Calculated properties

PET-OMat-S (machine-learned potential) run on Al5GaAs3Sb3 (Pm, No. 6), neutral arsenic vacancy (V_{As}) (site 2 of 3), 24-atom cell, from the pure elements finished: formation energy = 3.55 eV
r2SCAN run on Ga2CuSc2 (P4/mbm, No. 127), neutral scandium-on-gallium antisite defect (Sc_{Ga}), 30-atom cell, from the pure elements finished: formation energy = 1.82 eV
HSE06+D3(BJ) run on NbMo2VS8 (Cm, No. 8), neutral vanadium-on-molybdenum antisite defect (site 1 of 2), 24-atom cell, from the pure elements (remark: doubtful: it includes the strain energy of another functional's geometry) finished: formation energy = -0.75 eV
r2SCAN run on Nb2Pt9Al (P4/mmm), neutral Pt vacancy (site 1 of 4), 24-atom cell, from the pure elements finished: formation energy = 1.41 eV
r²SCAN+SOC run on Ti4C2PSe (P-6m2, No. 187), neutral phosphorus-on-selenium antisite defect (P_{Se}), 32-atom cell, from the pure elements (remark: doubtful: it includes the strain energy of another functional's geometry) finished: formation energy = 0.41 eV
PBEsol run on GeSi4C (Imm2, No. 44), neutral carbon-on-silicon antisite defect (C_{Si}) (next to 1 C), 30-atom cell, from the pure elements finished: formation energy = 1.41 eV
PBEsol run on SnInAuZr (Pmmm, No. 47), neutral zirconium-on-gold antisite defect (Zr_{Au}), 32-atom cell, from the pure elements finished: formation energy = 0.58 eV
r2SCAN run on ordered In0.625Al0.375N (Pm, No. 6), neutral indium-on-aluminum antisite defect (In_{Al}) (site 2 of 2), 32-atom cell, from the pure elements finished: formation energy = 3.36 eV
HSE06+D3(BJ) run on NbTaZr2Te8 (P-3m1, No. 164), neutral zirconium vacancy (V_{Zr}), 36-atom cell, from the pure elements (remark: doubtful: it includes the strain energy of another functional's geometry) finished: formation energy = 5.54 eV
MACE-MPA-0 (machine-learned potential) run on Pt3SeTe5 (P31m), neutral Te vacancy (site 2 of 2), 27-atom cell, from the pure elements finished: formation energy = 1.61 eV
r2SCAN run on ordered Mg0.5Hg0.5Se (Pmn2_1, No. 31), neutral selenium vacancy (V_{Se}) (next to 3 Hg and 1 Mg), 32-atom cell, from the pure elements finished: formation energy = 1.96 eV
MACE-MPA-0 (machine-learned potential) run on Ga3PtY4 (Cm, No. 8), neutral gallium self-interstitial (Ga_{i}), 32-atom cell, from the pure elements finished: formation energy = 0.48 eV
HSE06 run on Zn2CdO3 (Cc, No. 9), neutral hydrogen interstitial (H_{i}), 36-atom cell, from the pure elements (remark: doubtful: it includes the strain energy of another functional's geometry) finished: formation energy = 0.63 eV
r²SCAN+rVV10+SOC run on PtMo12Ge3 (Pmmm, No. 47), neutral germanium vacancy (V_{Ge}) (site 2 of 2), 32-atom cell, from the pure elements (remark: doubtful: it includes the strain energy of another functional's geometry) finished: formation energy = 3.58 eV
HSE06 run on Ni7TaAs2 (I4/mmm, No. 139), neutral tantalum-on-nickel antisite defect (Ta_{Ni}) (12-fold site), 50-atom cell, from the pure elements (remark: doubtful: it includes the strain energy of another functional's geometry) finished: formation energy = 0.96 eV
HSE06 run on Al3In4AsSb6 (Cm, No. 8), neutral indium vacancy (V_{In}) (site 3 of 4), 42-atom cell, from the pure elements (remark: doubtful: it includes the strain energy of another functional's geometry) finished: formation energy = 3.30 eV
optB88-vdW run on La5Si2Sb (Fmmm, No. 69), neutral lanthanum vacancy (V_{La}) (site 1 of 3), 32-atom cell, from the pure elements (remark: doubtful: it includes the strain energy of another functional's geometry) finished: formation energy = 0.91 eV
optPBE-vdW run on Al3Ga3As2Sb4 (Pmm2, No. 25), neutral gallium-on-antimony antisite defect (Ga_{Sb}) (site 1 of 3), 24-atom cell, from the pure elements (remark: doubtful: it includes the strain energy of another functional's geometry) finished: formation energy = 1.18 eV
PBEsol run on AlZn2Ag4 (Cmmm, No. 65), neutral aluminum vacancy (V_{Al}), 28-atom cell, from the pure elements finished: formation energy = 1.35 eV
PBEsol run on CuPd3SrB (P6/mmm, No. 191), neutral palladium vacancy (V_{Pd}), 36-atom cell, from the pure elements finished: formation energy = 2.36 eV
rVV10 run on Hf3S2SeTe3 (Cm, No. 8), neutral hafnium vacancy (V_{Hf}) (next to 3 S, 2 Se and 1 Te), 27-atom cell, from the pure elements (remark: doubtful: the cell, or its vacuum, may be too small for this result) finished: formation energy = 4.81 eV
HSE06 run on CuPd5Se8 (I-4m2, No. 119), neutral carbon interstitial (C_{i}), 28-atom cell, from the pure elements (remark: doubtful: it includes the strain energy of another functional's geometry) finished: formation energy = 3.76 eV
PBEsol run on InYNa2I6 (R3, No. 146), neutral sodium vacancy (V_{Na}) (site 2 of 2), 30-atom cell, from the pure elements finished: formation energy = 2.57 eV
MACE-MPA-0+D3(BJ) (machine-learned potential) run on Sr3GeO (Imma, No. 74), neutral germanium self-interstitial (Ge_{i}), 30-atom cell, from the pure elements finished: formation energy = 0.92 eV